DFT results

Q: What does DFT (PBEsol) give for W2AlGaS8 in Cm?
A: The polycrystalline longitudinal elastic wave velocity v_l is 4.698 km s⁻¹, the aggregate shear-wave velocity V_S is 2.822 km s⁻¹ and the Θ_D (elastic) is 354.8 K.

Q: What does DFT (PBEsol) give for In2Ga4Sb5P in Cm?
A: The polycrystalline longitudinal elastic wave velocity v_l is 3.981 km s⁻¹, the aggregate shear-wave velocity V_S is 2.228 km s⁻¹ and the Θ_D (elastic) is 240.9 K.

Q: What does DFT (PBEsol) give for MnPt5 in No. 65?
A: The polycrystalline longitudinal elastic wave velocity v_l is 4.425 km s⁻¹, the aggregate shear-wave velocity V_S is 2.180 km s⁻¹ and the Θ_D (elastic) is 297.4 K.

Q: What does PET-OMAD-S (machine-learned potential) give for half-Heusler TiNiGe?
A: The polycrystalline longitudinal elastic wave velocity v_l is 6.173 km s⁻¹, the aggregate shear-wave velocity V_S is 3.486 km s⁻¹ and the Θ_D (elastic) is 472.5 K.